Within r²SCAN+rVV10, LiTe2Ti [No. 164] is found to have a volume of 23.4 Å³ per atom.

Within r²SCAN+rVV10, the (0 0 1) facet of Hf3NaPd5 [No. 129] is found to have a work function of 2.25 eV.

Within r2SCAN meta-GGA, ReSi3W [No. 129] is found to have a density of 11.23 g/cm³, a cohesive energy of 6.10 eV/atom and a states at Fermi level of 0.413 per eV per atom.

niobium oxydiiodide [No. 5] was studied in HSE06 hybrid DFT, where its calculated least direct gap equals 1.76 eV.

Within HSE (33% exact exchange) defect and phase energies in mass action, GaAs, doped with 10^19.3 cm⁻³ Zn, grown at 1000 °C with anion share 0.5 is found to have a log10 of the solubility per cm³ of 20.24 and a supersaturation of -0.500 eV.

Within r2SCAN meta-GGA, Pd5Ga3 [Pbam] is found to have a formation energy of -0.63 eV per atom.

Within GGA-PBE, the (1 0 3) facet of Cu2Se2Tl [No. 139] is found to have a surface energy of 0.20 J/m².

Within VASP (PBEsol), ZnTe, doped with 10^18.3 cm⁻³ N, grown at 1000 °C with anion share 0.45 and 10^−1 bar of hydrogen, annealed at 500 °C is found to have a log10 of the holes per cm³ of 18.88, an acceptor level of 0.0447 eV, a log10 of the solubility per cm³ of 17.29 and a supersaturation of 0.262 eV.

Within r²SCAN+rVV10, Ce2In [No. 194] is found to have a density of 7.44 g/cm³ and a cohesive energy of 4.15 eV/atom.

AcTe [Pm-3m] was studied in r²SCAN+rVV10, where its density equals 8.78 g/cm³, its energy above competing phases equals 100 meV/atom, its cohesive energy equals 4.84 eV/atom and its states at Fermi level equals 0.41 per eV per atom.

Within HSE06 with charge correction, and PBE+U band edges corrected to HSE06, the carbon–silicon defect pair in the Al18Ga18N36 lattice is found to have a level above the valence edge of 0.6360 eV.

The (0001) facet of AsNiSi3 [No. 164] (spin-restricted) was studied in r2SCAN meta-GGA, where its surface energy equals 0.05 J/m².